Calculations on the reaction HCl(g) → HCl(surface, split or whole) on (001) surface of hydroxylated monoclinic HfO2, 7.6 bridging OH groups per nm², following adsorption of 0.9 HCl per nm² (1.05 nm² supercell) with rev-vdW-DF2//r2SCAN+rVV10 (remark: not checked against measurements) yield an average reaction energy from zero to this coverage of -1.43 eV. Calculations on the reaction HCl(g) → HCl(surface, split or whole) on β-Si3N4(10-10) slab with 6.8 HCl adsorbed per nm² of its initially bare face (1.32 nm² supercell) with r2SCAN+rVV10 (remark: not checked against measurements; a rebuilt layer, which a real surface needn't reach) yield an average reaction energy from zero to this coverage of -2.79 eV and an average reaction energy from 4.5 per nm² to this coverage of -0.65 eV. With RPBE//r2SCAN+rVV10, we obtain for the reaction Cl(g) → Cl(surface) on aluminum (100) surface, bare before adsorption, with 0.8 × 10¹⁴ Cl atoms/cm² adsorbed (1.27 nm² supercell) (remark: r2SCAN+rVV10 missed its lab check) an average reaction energy from zero to this coverage of -3.05 eV. With r2SCAN+rVV10, we obtain for the reaction HBr(g) → HBr(surface, split or whole) on initially clean α-Al2O3(0001) surface after adsorption of 7.3 HBr molecules per nm² (1.37 nm² supercell) (remark: not checked against measurements; a rebuilt layer, which a real surface needn't reach) an average reaction energy from zero to this coverage of -1.54 eV and an average reaction energy from 5.1 per nm² to this coverage of -0.22 eV. Calculations on the reaction 1/2 O2(g) → O(surface) on dimerized Si0.5Ge0.5(100) (2×1) with one H at each end of every dimer, after O adsorption at an areal density of 6.5 atoms per nm² (1.23 nm² supercell) with r2SCAN+rVV10 (remark: this method missed its lab check on metals; a rebuilt layer, which a real surface needn't reach; one random arrangement of the alloy) yield an average reaction energy from zero to this coverage of -3.85 eV and an average reaction energy from 3.3 per nm² to this coverage of -3.84 eV. With r2SCAN+rVV10, we obtain for the reaction NH3(g) → N(surface) + 3/2 H2(g) on initially bare RuAl(110), after adsorbing 4.0 N per nm² (1.00 nm² cell) (remark: this method missed its lab check; r2SCAN+rVV10's magnetism here may be an artefact) an average reaction energy from zero to this coverage of 0.08 eV. With RPBE//r2SCAN+rVV10, we obtain for the reaction 1/2 N2(g) → N(surface) on copper (110) surface, bare before adsorption, with 1.4 × 10¹⁴ N atoms/cm² adsorbed (0.72 nm² supercell) (remark: r2SCAN+rVV10 missed its lab check) an average reaction energy from zero to this coverage of 1.31 eV. With HSE06//r2SCAN+rVV10, we obtain for the reaction HCl(g) → HCl(surface, split or whole) on Si(110), with one H on each top Si atom, after adsorbing 4.8 HCl per nm² (1.25 nm² cell) (remark: r2SCAN+rVV10 missed its lab check on metals; a rebuilt layer, which a real surface needn't reach) an average reaction energy from zero to this coverage of -0.49 eV and an average reaction energy from 3.2 per nm² to this coverage of -0.64 eV. With r2SCAN+rVV10, we obtain for the reaction 1/2 I2(g) → I(surface) on initially bare Ir(111), after adsorbing 3.9 I per nm² (0.76 nm² cell) (remark: this method missed its lab check) an average reaction energy from zero to this coverage of -2.17 eV and an average reaction energy from 1.3 per nm² to this coverage of -2.12 eV. With RPBE//r2SCAN+rVV10, we obtain for the reaction O(g) → O(surface) on rhodium (100) surface, bare before adsorption, with 27.9 × 10¹⁴ O atoms/cm² adsorbed (1.15 nm² supercell) (remark: r2SCAN+rVV10 missed its lab check; a rebuilt layer, which a real surface needn't reach) an average reaction energy from zero to this coverage of -3.78 eV. With r2SCAN+rVV10, we obtain for the reaction O(surface) + F2(g) → 2 F(surface) + 1/2 O2(g) on a-TiO2(101) (a = anatase), initially bare, with 5.2 O per nm² each replaced by 2 F (1.16 nm² supercell) (remark: not checked against measurements) an average reaction energy from zero to this coverage of -4.67 eV. With RPBE//r2SCAN+rVV10, we obtain for the reaction HBr(g) → Br(surface) + 1/2 H2(g) on initially bare Ge(100), with buckled dimers (p(2×2)), after adsorbing 1.6 Br per nm² (1.28 nm² cell) (remark: r2SCAN+rVV10 missed its lab check on metals) an average reaction energy from zero to this coverage of -1.08 eV. With HSE06//r2SCAN+rVV10, we obtain for the reaction NH2(surface) + HCl(g) → Cl(surface) + NH3(g) on AlN(0001) with every outermost Al singly capped (NH2:NH3 = 3:1), following NH2 → Cl ligand exchange at 3.0 nm⁻² (1.00 nm² supercell) (remark: not checked against measurements; the polar slab has an unscreened field) an average reaction energy from zero to this coverage of -1.00 eV and an average reaction energy from 1.0 per nm² to this coverage of -0.94 eV. Calculations on the reaction HCl(g) → Cl(surface) + 1/2 H2(g) on Cl/GaAs(110) with 17.7 Cl atoms nm⁻² adsorbed on the originally clean surface (1.35 nm² supercell) with RPBE//r2SCAN+rVV10 (remark: r2SCAN+rVV10 missed its lab check on metals; a rebuilt layer, which a real surface needn't reach) yield an average reaction energy from zero to this coverage of -0.19 eV.